Computed values

| crystal | space group | case | functional | remark | result |
|---|---|---|---|---|---|
| zinc-blende BeS | F-43m | Bi substituting for S, 1 in 27 | DFT (r2SCAN) | - | net spin magnetisation per cell 1 μ_B; maximum site-projected spin moment 0.184 μ_B |
| tetragonal Ga₂Te₅ | I4/m, No. 87 | Ta-for-Ga substitution, 1 in 8 | DFT (r2SCAN) | - | net spin magnetisation per cell 1.999 μ_B; maximum site-projected spin moment 1.156 μ_B |
| monoclinic Tl₂NaKBr₄ | P2/m, No. 10 | Pb-for-Tl substitution (site 1 of 2), 1 in 8 | BLYP | - | net spin magnetisation per cell 1 μ_B; maximum site-projected spin moment 0.529 μ_B |
| tetragonal PdPt₂Co | P4/mmm, No. 123 | Au-for-Pd substitution, 1 in 8 | DFT (r2SCAN) | doubtful | net spin magnetisation per cell 24.38 μ_B |
| monoclinic Ga₆NP₃As₂ | Pm, No. 6 | neutral As vacancy (site 1 of 2), 24-atom cell | PBEsol+D3(BJ) | doubtful | net spin magnetisation per cell 0.102 μ_B; maximum site-projected spin moment 0.009 μ_B |
| cubic Ni₂SiO₄ | Fd3̄m, No. 227 | Li-for-Si substitution, 1 in 4 | EV93 | - | net spin magnetisation per cell 13 μ_B; maximum site-projected spin moment 1.513 μ_B |
| rhombohedral WCa₃O₆ | R3̄, No. 148 | Ta-for-W substitution (site 1 of 2), 1 in 4 | vdW-DF-cx | - | net spin magnetisation per cell 0.941 μ_B; maximum site-projected spin moment 0.077 μ_B |
| alpha-PbO₂ | - | Zn-for-Pb substitution, 1 in 8 | r²SCAN+rVV10 | - | net spin magnetisation per cell 2.031 μ_B; maximum site-projected spin moment 0.545 μ_B |
| Na2LiRhH6 | Fm-3m | Mg substituting for Li, 1 in 4 | DFT (r2SCAN) | doubtful | net spin magnetisation per cell 0.481 μ_B; maximum site-projected spin moment 0.074 μ_B |
| monoclinic LaSr₂NaS₄ | P2/m, No. 10 | neutral Na on the La site, 32-atom cell | DFT (r2SCAN) | doubtful: the moment doesn't fit the electron count, so bands are partly filled on this k-mesh | net spin magnetisation per cell 1.718 μ_B; maximum site-projected spin moment 0.295 μ_B |
| trigonal Al₃In₃P₂As₄ | P3m1, No. 156 | Ge-for-P substitution (next to 4 Al), 1 in 6 | hybrid DFT (HSE06) | doubtful | net spin magnetisation per cell 0.000 μ_B; maximum site-projected spin moment 0.046 μ_B |
| monoclinic NiFe₄CuO₈ | C2/m, No. 12 | Mn-for-Fe substitution (4-fold site), 12.5% Mn | r²SCAN+rVV10 | doubtful | net spin magnetisation per cell 41 μ_B; maximum site-projected spin moment 4.072 μ_B |
| Li3CuCl4 | R3m | O substituting for Cl (site 4 of 4), 1 in 16 | PBEsol+SOC | - | net spin magnetisation per cell 0.990 μ_B; maximum site-projected spin moment 0.302 μ_B; magnitude of the largest atomic orbital magnetic moment 0.135 μ_B |
| orthorhombic SiO₂ | P2₁2₁2₁, No. 19 | Pt-for-Si substitution (site 1 of 2), 12.5% Pt | DFT (r2SCAN) | - | net spin magnetisation per cell 2 μ_B; maximum site-projected spin moment 0.799 μ_B |
| trigonal Hg₂BeTe₃ | P3m1, No. 156 | Bi-for-Te substitution (site 4 of 6), 1 in 24 | DFT (LDA) | doubtful | net spin magnetisation per cell 0.179 μ_B; maximum site-projected spin moment 0.026 μ_B |
| TiSn3S8 | R-3m | neutral Ti interstitial, 24-atom cell | DFT (r2SCAN) | doubtful: the moment doesn't fit the electron count, so bands are partly filled on this k-mesh | net spin magnetisation per cell 0.506 μ_B; maximum site-projected spin moment 0.338 μ_B |
| tetragonal InBN₂ | I4̄2d, No. 122 | C-for-N substitution, 1 in 16 | DFT (PBEsol) | - | net spin magnetisation per cell 1 μ_B; maximum site-projected spin moment 0.160 μ_B |
| rhombohedral CaRb₄Br₆ | R3̄c, No. 167 | neutral Rb vacancy (6-fold site), 44-atom cell | vdW-DF2 | - | net spin magnetisation per cell 1 μ_B; maximum site-projected spin moment 0.070 μ_B |
| orthorhombic Tl₅Nb₂S₄Cl₉ | Immm, No. 71 | Cd-for-Tl substitution (6-fold site), 1 in 10 | DFT (PBEsol) | doubtful | net spin magnetisation per cell 0.289 μ_B; maximum site-projected spin moment 0.020 μ_B |
| hexagonal Ga₂NiSc₆ | P6̄2m, No. 189 | neutral Ga on the Sc site (13-fold site), 27-atom cell | DFT (PBEsol) | doubtful | net spin magnetisation per cell 3.482 μ_B |
| La2CrGa6 | Fm-3m | neutral Ga-on-Cr antisite, 36-atom cell | hybrid DFT (HSE06) | not the ground state; doubtful | net spin magnetisation per cell 7.466 μ_B |
| Pt₃MnO₈ | - | Cr-for-Pt substitution in a sheet, 1 in 9 | DFT (r2SCAN) | - | net spin magnetisation per cell 11 μ_B; maximum site-projected spin moment 2.780 μ_B |
| tetragonal Al₆GaYN₈ | P4̄2m, No. 111 | neutral Al vacancy (site 2 of 3), 32-atom cell | r²SCAN+D3(BJ) | - | net spin magnetisation per cell 3 μ_B; maximum site-projected spin moment 0.522 μ_B |
| monoclinic Ti₂Al₂GeO₉ | C2/m, No. 12 | N-for-O substitution (site 1 of 7), 1 in 18 | mBJ | - | net spin magnetisation per cell 1 μ_B; maximum site-projected spin moment 0.617 μ_B |
| tetragonal Al₂MgO₄ | I4₁/amd, No. 141 | Pd-for-Mg substitution, 1 in 4 | DFT (r2SCAN) | - | net spin magnetisation per cell 2 μ_B; maximum site-projected spin moment 1.303 μ_B |
| tau-AlMn | P4/mmm, No. 123 | Au-for-Mn substitution, 1 in 16 | DFT (PBEsol) | doubtful | net spin magnetisation per cell 33.05 μ_B |
| trigonal Al₂In₂NP₃ | P3m1, No. 156 | neutral N vacancy, 32-atom cell | DFT (PBEsol) | doubtful | net spin magnetisation per cell 0.259 μ_B; maximum site-projected spin moment 0.024 μ_B |
| CsK4CuO2Se | P4/mmm | As substituting for O, 1 in 8 | SCAN+rVV10 | - | net spin magnetisation per cell 1 μ_B; maximum site-projected spin moment 0.243 μ_B |
| Sn3GeSi6 | Cm | neutral Sn vacancy (site 1 of 3), 30-atom cell | vdW-DF2 | doubtful | net spin magnetisation per cell 0.222 μ_B; maximum site-projected spin moment 0.042 μ_B |
| trigonal PdF₃ | P321, No. 150 | Cu-for-Pd substitution (site 1 of 2), 1 in 9 | DFT (r2SCAN) | doubtful: two programs disagree under PBEsol | net spin magnetisation per cell 2 μ_B; maximum site-projected spin moment 1.344 μ_B |
| rhombohedral AlGa₃P₃Sb | R3m, No. 160 | neutral P vacancy (next to 4 Ga), 32-atom cell | B3PW91 | doubtful | net spin magnetisation per cell 0.500 μ_B; maximum site-projected spin moment 0.128 μ_B |
| trigonal SnPbK₂As₂ | P3m1, No. 156 | neutral As on the Sn site, 24-atom cell | DD-r²SCANH | doubtful: the k-mesh, or the interpolation on it, may be too coarse | net spin magnetisation per cell 0.500 μ_B; maximum site-projected spin moment 0.076 μ_B |